DFT results

crystal, symmetry, functional, bulk modulus K [GPa]
LiWO2, C2/c, r²SCAN+U, 100